Calculated properties

With DFT-r2SCAN, we obtain for Al₂Ga₂AgMg₂ (No. 12) an electrons per atom (filled shells, Al 3p) of 2.4 and a band centre from the Fermi level (filled shells, Al 3p) of -3.61 eV. With DFT-r2SCAN, we obtain for La₃Ge₇ (No. 65) an absorption of a small sphere in water (400 to 700 nm) of 15 μm²/μm³ and an absorption of a small sphere in water (700 to 1350 nm) of 3.9 μm²/μm³.